First-principles data

compound	symmetry	case	measured	theory	remark	result
cubic boron arsenide	-	(001) in-plane biaxial strain of +3%	unstrained BAs (F-43m): smallest direct gap 4.12 eV (298 K, ellipsometry)	GW (G0W0 from PBE)	-	calculated smallest direct gap 3.589 eV
CoAl3	P4/mmm	-	-	DFT-LDA	without LO-TO splitting	highest zone-center phonon frequency 323 cm⁻¹